B2GP-PLYP-D3(BJ)//ωB97X-D3(BJ) run on the gas-phase dissociative ionization e⁻ + AlH2Me → AlHMe⁺ + H + 2 e⁻ (remark: not checked against measurements) finished: thermochemical threshold energy at 0 K = 10.08 eV
r2SCAN+rVV10 run on SiMe4 adsorbed on bare W(110), molecular adsorption, coverage 0.88 nm⁻² finished: deformation energy of the surface = 0.05 eV, deformation energy of the adsorbate = 0.07 eV, interaction energy of the deformed adsorbate and surface = -0.67 eV, nonlocal dispersion term of the adsorption energy = -0.45 eV
r2SCAN on r2SCAN+rVV10 geometries run on α-cristobalite SiO2(101) surface with 4.9 single silanol groups per nm², Sn atom (in C9H27N3Sn; bonded to 3 N and C, and to O of the surface) of reacted Sn(iPr)(NMe2)3 (turned into C9H27N3Sn (with H2 from the slab, on O)), areal coverage of 0.61 per square nanometer (remark: other products may be lower) finished: Bader charge of Sn (ground state) = 2.02 e, Bader charge of Sn (with the core hole, counting its charge) = 2.19 e, adsorbate's gain of Bader electrons with the core hole (which overstates the charge transfer) = 0.14
ωB97M-V//ωB97X-D3(BJ) run on gaseous NCl2, name: nitrogen dichloride (remark: not checked against measurements) finished: vertical ionization energy = 10.22 eV, adiabatic ionization energy = 10.00 eV, vertical electron affinity = 1.62 eV, adiabatic electron affinity (the anion is in loosely held pieces) = 2.10 eV
rev-vdW-DF2 run on CH2C(CH)N adsorbed on the Si-terminated (10-11) surface of hexagonal MoSi2 finished: shortest bond from adsorbate C to surface Si = 1.86 Å, shortest bond from adsorbate C to surface Mo = 2.41 Å, shortest bond from adsorbate N to surface Si = 1.77 Å, shortest bond from adsorbate N to surface Mo = 2.18 Å, longest C-H bond length within the adsorbate = 1.10 Å, longest C-C bond length within the adsorbate = 1.53 Å
ωB97M-V//ωB97X-D3(BJ) run on gas-phase ion-pair formation e⁻ + RhCp(CO)(CNMe) → Rh(CO)(CNMe)⁺ + Cp⁻ + e⁻, CNMe: methyl isocyanide (remark: not checked against measurements; a ground state's spin is unsure) finished: thermochemical threshold energy at 0 K = 8.44 eV
PBE0-D3(BJ) run on gaseous Ag(OH) finished: dipole moment = 4.46 D, HOMO energy = -6.87 eV, theoretical HOMO-LUMO gap = 4.12 eV, zero-point energy = 30.9 kJ/mol, standard entropy at 298 K = 254 J/(mol K), harmonic wavenumber of the strongest infrared band = 779 cm-1
PBEsol (partly with r2SCAN force constants) + T-matrix run on C (Fd-3m), Al on C's site, charge +1, 2 unpaired electrons (remark: not checked against measurements; leaves out scattering by the defect's spin or reorientation; rough, as its spin state depends on the k-points) finished: resonant phonon-scattering frequency = 10 THz
LAK on r2SCAN geometries run on amorphous In-Ga-Zn oxide (In:Ga:Zn = 1:3:2), In atom (bonded to 6 O; 3.14 Å from the defect) at interstitial H (charge -1; as H on metal; nearest metals Zn at 1.7 Å, Zn at 1.7 Å, Zn at 2.4 Å, Zn at 3.1 Å and In at 3.1 Å) (remark: such values missed their lab check, which had only other elements; a learned potential made the glass; usually not the lowest form at this charge) finished: quadrupole coupling C_Q of ¹¹⁵In = -207 MHz
transition-state theory on r2SCAN+rVV10 run on a-HfO2 with an OH site density of 6.7 sites/nm², HfI4 adsorbed on a full inhibitor layer of butanethiol (bound by BuSH + OH* → C4H9S* + H2O; 3.3 per nm²), 1.19 nm² supercell, gas pressure 10 Pa (remark: not checked against measurements; one patch of a glass that a learned potential made; with estimated vibrations) finished: log10 of the equilibrium fractional coverage by the intact molecule, ignoring reactions (250 °C) = -2.9
PBE0-D3(BJ) run on gas-phase reaction SiH2Br2 + NH3 → SiH2Br(NH2) + HBr finished: reaction enthalpy at 298 K = 27.2 kJ/mol, reaction entropy at 298 K and 1 bar = 2 J/(mol K)
r2SCAN+rVV10 run on substitutionally doped TiO2 (α-PbO2 prototype, 8 formula units) with Al occupying 2 of the Ti sites and F occupying 2 of the O sites, most stable of the configurations tested, unstressed (remark: this method missed its lab check; these methods wrongly put other TiO2 phases below rutile; the α-PbO2-type cell's phonons weren't tested) finished: energy relative to the rutile phase = 6.6 meV per formula unit
r2SCAN run on bixbyite In2O3 (Ia-3), Ga on In's site, charge 0, on the In site with 6 O at 2.18 Å finished: Bader charge of O (mean over 5 atoms 2.0 Å from the defect's centre) = -1.29 e, Bader charge of O (one atom 2.1 Å from the defect's centre) = -1.29 e, Bader charge of In (mean over 6 atoms 3.3 Å from the defect's centre) = 1.93 e, Bader charge of In (mean over 3 atoms 3.8 Å from the defect's centre) = 1.93 e, Bader charge of O (mean over 5 atoms 4.1 Å from the defect's centre) = -1.29 e, Bader charge of In (one atom 5.1 Å from the defect's centre) = 1.94 e
r2SCAN with semicore states run on reduced-density amorphous InGaZnO4 (ρ = 5.53 g cm⁻³), O atom (bonded to 2 In and 1 Zn at 1.86 to 2.12 Å), quenched structure 3, no defects (remark: such values missed their lab check; a learned potential made the glass) finished: quadrupole coupling C_Q of ¹⁷O = 4.20 MHz
PBEsol ΔSCF on r2SCAN+rVV10 geometries run on pristine cobalt (0001) substrate, C atom (in C4H10Ga; bonded to 2 H, C and Ga; one of 2 alike) of reacted GaEt3 (split into C4H10Ga (on Co) and C2H5 (on Co)), areal coverage of 1.19 per square nanometer (remark: not checked against measurements; other products may be lower) finished: core-level C 1s binding-energy shift (relative to C bonded to 2 H, C and Ga in gaseous GaEt3, after adding the adsorbate-free surface's work function) = -1.22 eV
r2SCAN+rVV10 run on FSG dielectric (SiOF) with [F] = 7 at.% (Si36F8O68), one He atom, at rest in the deepest energy well of a single cell, centered 3.01 Å from the closest atom of the undisturbed matrix, with a closest contact of 3.01 Å between He and F (remark: the glass is a bond-switching model) finished: harmonic wavenumber of the guest with the glass held still (highest mode) = 90 cm-1
transition-state theory on optB88-vdW//r2SCAN+rVV10 run on amorphous Si3N4 with 4.3 NH2 and 4.3 NH per nm², reaction [C5H9O2]* + MoO2Cl2 → Cl* + [C5H9O2]MoO2Cl at a full inhibitor layer of pivalic acid (bound by tBuCOOH + NH2* → C5H9O2* + NH3; 3.4 per nm²), 1.16 nm² cell, gas at 10 Pa (remark: not checked against measurements; a higher saddle may lie on the way; an unconfirmed saddle; its edge-sharing tetrahedra may be unusually reactive; one patch of a glass that a learned potential made; the slab has a lower form; with estimated vibrations) finished: Arrhenius activation energy of the reaction from the adsorbed state (400 °C) = 2.30 eV, log10 of the rate constant of the reaction from the adsorbed state in s⁻¹ (400 °C) = -4.9, log10 of the reaction probability per collision (400 °C) = -19.3
PBE0-D3(BJ)/SMD//B3LYP-D4 run on breaking of the silicon-silicon bond in Si(OH)3-SiH2OH (a molecular model of silicon) by the HF2⁻ ion in water, plus 3 explicit H2O, etchant conc. 1 M, proceeding associatively (remark: this method missed its lab check) finished: Gibbs energy barrier at 25 °C (largest rise from the reactants or any minimum reached first) = 67.7 kJ/mol, log10 of the Eyring rate per bond in s⁻¹ (25 °C, 1 mol/L of etchant) = 0.9
LDA run on wurtzite AlN with Ga on 12.5% of the cation sites and Lu on 12.5% of the cation sites, stress-free, one quasi-random Al36Ga6Lu6N48 cell (remark: the same calculation in r2SCAN+rVV10 missed its lab check) finished: electromechanical coupling kt² = 9.3 %
r2SCAN+rVV10 run on polar o-HfO2 with 6.25% of the cations replaced by Sn, stress-free, single Hf30Sn2O64 special quasirandom structure, collective polarization reversal through the nonpolar tetragonal intermediate finished: volume per cation site (at the transition state) = 33.30 Å³, theoretical band gap (at the transition state) = 4.68 eV
r2SCAN-D4//ωB97X-D3(BJ) run on gas-phase electron-impact dissociative ionization MoF5(NH2) + e⁻ → F⁺ + MoF4(NH2) + 2e⁻ (remark: not checked against measurements) finished: thermochemical threshold energy at 0 K = 21.15 eV
PBEsol run on t-phase (P42/nmc) Hf0.5Zr0.5O2 with an uncompensated O-vacancy concentration of 3.12% of O sites, +2% biaxial strain relative to the polar phase's (111) plane, lowest-energy orientation for this phase, one Hf16Zr16O62 SQS cell (remark: the same calculation in r2SCAN+rVV10 missed its lab check; the tetragonal cell is distorted, and is tetragonal only on average; the atoms moved further after the cell was relaxed, which leaves some stress) finished: mean static permittivity (at fixed strain) = 31.8, static permittivity normal to the film (at fixed strain, with its fourfold axis at about 55° to the film's normal) = 30.0, lowest principal static permittivity (at fixed strain) = 20.2, middle principal static permittivity (at fixed strain) = 36.2, highest principal static permittivity (at fixed strain) = 38.9
r2SCAN run on wurtzite AlN with Lu on 8.33% of the cation sites, (0001) film at -3% biaxial strain, one quasi-random Al44Lu4N48 cell, uniform polarization reversal through the layered hexagonal structure (remark: the same calculation in r2SCAN+rVV10 missed its lab check; real films switch at far lower fields) finished: intrinsic coercive field from the path's steepest slope (forward) = 51.5 MV/cm, intrinsic coercive field from the path's steepest slope (backward) = 51.5 MV/cm
HSE06 run on tetragonal (P42/nmc) Hf0.5Zr0.5O2 with Gd on 6.25% of the cation sites, Ga on 6.25% of the cation sites and compensating vacancies on 3.12% of the O sites, stress-free, one quasi-random Hf14Zr14Gd2Ga2O62 cell (remark: the same calculation in r2SCAN+rVV10 missed its lab check) finished: mean static permittivity (at fixed strain) = 30.2, lowest principal static permittivity (at fixed strain) = 26.3, middle principal static permittivity (at fixed strain) = 29.2, highest principal static permittivity (at fixed strain) = 35.0